Computed values

When a neutral vacant Sb site (site 6 of 7) in Al<sub>6</sub>InSb<sub>7</sub> [No. 160] (simulation box of 42 atoms) is calculated with r2SCAN meta-GGA (remark: doubtful), the net spin moment of the cell is 0.333 μB and the largest spin moment on one atom is 0.062 μB. We ran HSE06+D3(BJ) on a 2D slab of PdPtTe<sub>3</sub>S [No. 156] (2-layer slab) (remark: doubtful) and found that its work function is 4.5 eV. When NiCo<sub>2</sub>Ru [No. 160] is calculated with r2SCAN meta-GGA, the calculated band gap is 0.0 eV. We ran HSE06 hybrid DFT on SnZrO<sub>4</sub>(100) surface [No. 119] (film 7.9 angstroms in thickness) and found that its electron affinity is 3.5 eV. We ran OFR2 on a Sc atom occupying a Sr lattice site in IrLaCa<sub>2</sub>Sr [No. 123] (doped with 25% scandium) and found that its density of states within about 0.4 eV of the Fermi level is 0.822 states/eV per atom. When the neutral point defect Fe_Bi in Bi2FeAlO6 [No. 148] (periodic cell with 40 atoms) is calculated with PBE0 (remark: not the ground state), the calculated widest gap near the Fermi level is 3.355 eV, the calculated gap between filled and empty levels is 3.355 eV, the net spin moment of the cell is 25 μB and the largest spin moment on one atom is 4.178 μB. We ran r2SCAN meta-GGA on Zn<sub>2</sub>CdSTe<sub>2</sub>(100) surface [No. 119] (film 4.2 angstroms in thickness) and found that its ionization energy is 5.3 eV. When a Ge atom occupying an Al lattice site (site 4 of 4) in Al<sub>4</sub>Ga<sub>4</sub>As<sub>7</sub>Sb [No. 8] (1 in every 8 substituted) is calculated with DFT (PBEsol), the calculated gap between filled and empty levels is 0.000 eV.